When rhombohedral P1 S2 Ti2(0001) (No. 166) is calculated with r2SCAN meta-GGA, the surface energy is 0.05 J/m².
We ran r2SCAN meta-GGA on the (301) surface of SrZn11 (I41/amd) and found that its surface energy is 1.16 J/m².
We ran r2SCAN meta-GGA on tetragonal Fe1 Pd1(101) (No. 129) and found that its surface energy is 1.88 J/m².
When tetragonal Ba1 Ge1 P2(211) (No. 122) is calculated with r2SCAN+rVV10 (remark: may be polar), the surface energy is 0.80 J/m².
We ran r2SCAN+rVV10 on orthorhombic F32 Ge1 Mg3 Zn12(111) (No. 65) and found that its surface energy is 0.78 J/m².
We ran r2SCAN meta-GGA on orthorhombic As2 Be1 Sn1(010) (No. 33) and found that its surface energy is 0.73 J/m².
When tetragonal Co1 Ge1 O6 Sr2(113) (No. 123) is calculated with r2SCAN meta-GGA, the surface energy is 1.06 J/m².
We ran r2SCAN meta-GGA on the (211) surface of cubic perovskite BaMoO3 (Pm-3m) and found that its surface energy is 1.37 J/m².
We ran r2SCAN meta-GGA on the (101) surface of Cd2AuAlS4 (I-42m) (remark: may be polar) and found that its surface energy is 0.50 J/m².
When rhombohedral Ba8 Bi3 Pt3(11-20) (No. 146) is calculated with r2SCAN+rVV10, the surface energy is 0.60 J/m².
We ran r2SCAN meta-GGA on the (111) surface of Cs3ErAs2 (Ia-3) and found that its surface energy is 0.25 J/m².
We ran r2SCAN+U on hexagonal Al1 Be3 Cu1 O5(20-21) (No. 186) (remark: may be polar) and found that its surface energy is 1.53 J/m².
We ran r2SCAN+rVV10 on the (01-1) surface of LiCa2IBr2ClF (P1) and found that its surface energy is 0.13 J/m².
When hexagonal Cd1 O4 Zn3(11-20) (No. 186) is calculated with r2SCAN meta-GGA, the surface energy is 1.03 J/m².
We ran r2SCAN meta-GGA on the (021) surface of La2Pd3Ge5 (Ibam) and found that its surface energy is 1.05 J/m².
We ran r2SCAN meta-GGA on tetragonal Ag2 Ge1 Hg1 S4(001) (No. 121) (remark: may be polar) and found that its surface energy is 0.91 J/m².
We ran r2SCAN meta-GGA on monoclinic Mg3 O16 Pt4 Zn5(021) (No. 8) (remark: may be polar) and found that its surface energy is 1.40 J/m².
When trigonal Al2 Be1 Si3 Th1 Y1(01-13) (No. 156) is calculated with r2SCAN meta-GGA, the surface energy is 1.10 J/m².
We ran r2SCAN+rVV10 on the (100) surface of Mg4ON2 (Fd-3m) (remark: may be polar) and found that its surface energy is 1.68 J/m².
We ran r2SCAN meta-GGA on hexagonal Ga1 Mn2 Ni3(21-30) (No. 194) and found that its surface energy is 2.02 J/m².
We ran r2SCAN meta-GGA on tetragonal Ba1 In2 Pd1 Pt1(112) (No. 129) and found that its surface energy is 0.75 J/m².
We ran r2SCAN+rVV10 on tetragonal As2 Se1 Zn4(310) (No. 122) and found that its surface energy is 0.57 J/m².
We ran r2SCAN meta-GGA on orthorhombic Ge1 Pt1 Sc1(101) (No. 62) and found that its surface energy is 1.35 J/m².
When orthorhombic Ge1 La4 S2(023) (No. 63) is calculated with r2SCAN meta-GGA, the surface energy is 0.75 J/m².